Calculations on Sn2SbTe3Se (C2) with SevenNet-0 (machine-learned potential) yield a formation energy of -0.2 eV atom⁻¹.

With r2SCAN, we obtain for the (11-20) surface of CoNiW2P4 (P-3m1) (8.2 Å film) a D(E) averaged from about 0.2 eV below to about 0.2 eV above EF of 0.532 states/eV per atom.

With HSE06, we obtain for the neutral oxygen interstitial in Ba4SrB3N6 (Im-3m) (pure-element reservoirs, 28-atom supercell) (remark: doubtful: it includes the strain energy of another functional's geometry) an E_f of -5.9 eV.

With EAM (force field), we obtain for the (110) TaW5 surface (C2/m) (6.0 Å thick film) a surface energy per unit area of 2.9 J/m².

Calculations on an antimony substitutional on tellurium in InBiTe (Pnma) (1/8 substitution) with r2SCAN (remark: doubtful) yield a total magnetic moment per cell of 0.333 Bohr magnetons and a largest on-site spin moment of 0.070 Bohr magnetons.

With optB88-vdW+SOC, we obtain for Np2Se5 (P42/nmc) a D(E) averaged from about 0.4 eV below to about 0.4 eV above EF of 1.468 states/eV per atom, a largest on-site spin moment of 2.980 Bohr magnetons and a max. abs. orbital moment on a single atom of 3.083 Bohr magnetons.

With rVV10, we obtain for Sb substituting for Mo (site 2 of 2) in TiMo2TaSe8 (Pmm2) (1 in 8) an energy of substitution of 2.5 eV.

With BLYP, we obtain for Au substituting for In in Ti3In (Pm-3m) (1 in 8) a D(E) averaged from about 0.4 eV below to about 0.4 eV above EF of 1.460 states/eV per atom.

Calculations on the (010) manganese carbonate surface (P2/c) (14.3 Å thick film) with HSE06 (remark: not the ground state) yield a computed band-gap energy of 4.4 eV.

Calculations on a germanium substitutional on tungsten in β-tungsten diphosphide (1/12 substitution) with r2SCAN yield a D(E) averaged from about 0.4 eV below to about 0.4 eV above EF of 0.237 states/eV per atom.

With HISS, we obtain for a hafnium substitutional on yttrium in Y2PdGa (Fm-3m) (1/16 substitution) a D(E) averaged from about 0.4 eV below to about 0.4 eV above EF of 0.406 states/eV per atom.

Calculations on AgCu3Al6 (P3m1) with vdW-DF-C09 yield a D(E) averaged from about 0.4 eV below to about 0.4 eV above EF of 0.279 states/eV per atom.

Calculations on a platinum substitutional on iridium (4-fold site) in BaIr2Sn2 (Cmme) (1/12 substitution) with optB88-vdW (remark: doubtful: it includes the strain energy of another functional's geometry) yield an energy of substitution of -0.7 eV.

Calculations on a titanium substitutional on copper (site 2 of 2) in kesterite-type Cu2ZnGeTe4 (1/8 substitution) with HSE06 yield an energy of substitution of 0.6 eV.

Calculations on CoFeNiO4 (Imma) with HISS yield a computed largest energy gap near the Fermi level of 3.023 eV, a computed energy separation between the highest filled and lowest empty states of 3.023 eV and a largest on-site spin moment of 4.051 Bohr magnetons.

With rev-vdW-DF2, we obtain for a ruthenium substitutional on copper in copper(I) dicyanamide (Cmcm) (1/6 substitution) a total magnetic moment per cell of 3 Bohr magnetons and a largest on-site spin moment of 2.171 Bohr magnetons.

Calculations on Cd4HgO5 (I4/m) with r2SCAN+rVV10 yield a D(E) averaged from about 0.2 eV below to about 0.2 eV above EF of 0.141 states/eV per atom.

Calculations on Ba3ReO6 (I4/m) with PBEsol yield a formation energy of -2.5 eV atom⁻¹.

Calculations on the (110) surface of Au3Sn2Bi2 (C2/m) (12.1 Å film) with BEEF-vdW (remark: doubtful: it includes the strain energy of another functional's geometry) yield a surface energy per unit area of 0.5 J/m².

With PBEsol, we obtain for MnP-type palladium monosilicide a D(E) averaged from about 0.4 eV below to about 0.4 eV above EF of 0.275 states/eV per atom, a GH of 68.55 GPa, a Young's modulus (Voigt–Reuss–Hill average) of 181.4 GPa, a Poisson's ratio from the Hill-averaged bulk and shear moduli of 0.323, a polycrystalline longitudinal elastic wave velocity vl of 5.842 km/s and a transverse sound velocity vt of the polycrystalline aggregate of 2.987 km/s.

With r2SCAN, we obtain for Ti3Cu3O (Fd-3m) a D(E) averaged from about 0.4 eV below to about 0.4 eV above EF of 0.862 states/eV per atom.

Calculations on a (001) film of Ce2S3 (about 8 Å thick, with Se for the outermost S) with r2SCAN yield a net spin moment of 0.4 μB/atom.

With LDA, we obtain for a neutral gallium-on-arsenic antisite (next to 1 Al and 3 Ga) in Ga2Al4As3Sb3 (P3m1) (periodic cell with 48 atoms) (remark: doubtful: the moment doesn't fit the electron count, so bands are partly filled on this k-mesh) a total magnetic moment per cell of 1.575 Bohr magnetons and a largest on-site spin moment of 0.172 Bohr magnetons.

With r2SCAN+SOC, we obtain for the (100) WTi3C4 surface (I4/mmm) (10.7 Å thick film) (remark: doubtful: it includes the strain energy of another functional's geometry) a surface energy per unit area of 1.6 J/m².